## bare a-Al2O3 surface, surface O atom (bonded to 2 Al, and to Ga of the adsorbate; level with the adsorbate-free surface's top heavy atom) beside intact adsorbed GaMe3, coverage 0.90 per nm²
HSE06 ΔSCF on r²SCAN+rVV10 geometries results
remark: its lab check passed, but had no case like this; one small patch, and a learned potential made the glass; partly dissociated, with a bond stretched by over 18%; at best metastable, as a reacted form is lower
O 1s core-level binding energy (CLBE, from the surface's pre-adsorption vacuum level, aligned to one measured peak): 536.44 eV
O 1s binding energy shift relative to the substrate peak: -0.39 eV

## monoclinic hafnium dioxide, Ir on the Hf site, charge -2, spin 1/2, about C1 symmetry, nucleus: O with 2 Hf at 1.94 to 1.95 Å, 2.96 Å from the atom with the most spin
DD-PBE0 on HSE06 geometries results
remark: this charge is never the stable one
a_iso(¹⁷O): -3.23 MHz
A_dip(¹⁷O) (A∥ = A_iso + 2A_dip): -1.55 MHz
¹⁷O nuclear quadrupole coupling e²Qq/h: 1.19 MHz
local spin population from Voronoi analysis: 0.010 electrons

## clean Co(0001) surface, I atom (bonded to C, and to 2 Co of the surface) of intact adsorbed EtI, coverage 1.19 per nm²
r²SCAN on r²SCAN+rVV10 geometries results
remark: at best metastable, as a reacted form is lower
Bader effective charge of iodine in the ground state: 0.03 e
Bader charge on I in the core-hole state, including the charge of the hole: 0.19 e
Bader electron gain ΔN of the adsorbate in response to core ionization (overestimates the transferred charge): 0.81

## diffusion of the interstitial C along the (011) twin boundary in MnP-type NiSi
DFT-r2SCAN results
remark: not checked against measurements
energy barrier to migration along [100]: 1.39 eV
energy barrier to migration along [01-1]: 1.58 eV
lowest-direction migration energy relative to bulk: 0.37 eV
migration barrier in the easiest direction minus the bulk's, plus the segregation energy: -0.30 eV